Simulation summary

monoclinic Bi5Al2O12 [C2/m, #12]
functional: r²SCAN
bulk modulus: 131 GPa

GdBCO (Ba2GdCu3O7)
functional: r2SCAN+U
bulk modulus: 121 GPa
experiment: bulk modulus 155 GPa (powder, oxygen-deficient O7-δ, high-pressure X-ray diffraction)

hexagonal YPdAl [P-62m, #189]
functional: r²SCAN
bulk modulus: 100 GPa

orthorhombic Ce2Ni4Ga3 [Cmce, #64]
functional: r²SCAN
bulk modulus: 119 GPa

tetragonal TaAs [I41md, #109]
functional: r²SCAN
bulk modulus: 188 GPa

monoclinic ZnH6C5O4 [P2/c, #13]
functional: r2SCAN+rVV10
bulk modulus: 20 GPa

monoclinic Ba3Ge2Se7 [P21/c, #14]
functional: r2SCAN+rVV10
bulk modulus: 33 GPa

Zr3GaC [Cmcm]
functional: PBEsol
bulk modulus: 140 GPa

triclinic Sr4Mg4ZnCo3(PO4)8 [P1, #1]
functional: r2SCAN+U
bulk modulus: 82 GPa

rhombohedral Ag8Ta(BC4N4)7(CN)4 [R3, #146]
functional: r²SCAN
bulk modulus: 13 GPa

Lu24Cu7VO48 [P1]
functional: r2SCAN+U
bulk modulus: 161 GPa

Au2CdBi [P4/mmm]
functional: r²SCAN
bulk modulus: 88 GPa

hexagonal Zr5Pb3B [P63/mcm, #193]
functional: r²SCAN
bulk modulus: 107 GPa

triclinic Ca7NbSi2N9 [P-1, #2]
functional: r²SCAN
bulk modulus: 95 GPa

melilite Sr2CoSi2O7
functional: r2SCAN+U
bulk modulus: 96 GPa

TbMnO3 [P63cm]
functional: r²SCAN
bulk modulus: 168 GPa
experiment: TbMnO3 (orthorhombic, Pnma): bulk modulus 188 GPa (synchrotron XRD)

cubic NdNiSb [F-43m, #216]
functional: r²SCAN
bulk modulus: 91 GPa

tetragonal HfZr4N4 [I4/m, #87]
functional: r2SCAN+rVV10
bulk modulus: 228 GPa

monoclinic AuB26N27 [Cm, #8]
functional: r2SCAN+rVV10
bulk modulus: 130 GPa

cubic PbHfO3 [Pm-3m]
functional: r2SCAN+rVV10
bulk modulus: 183 GPa
experiment: PbHfO3 (orthorhombic perovskite, Pbam): bulk modulus 142 GPa

cubic Zr3Zn3N [Fd-3m, #227]
functional: r²SCAN
bulk modulus: 139 GPa

orthorhombic YCo2GeC [Cmcm, #63]
functional: r²SCAN
bulk modulus: 152 GPa

hexagonal LuAuAl [P-62m, #189]
functional: PBEsol
bulk modulus: 111 GPa

cubic La3Ga [Pm-3m, #221]
functional: PBEsol
bulk modulus: 46 GPa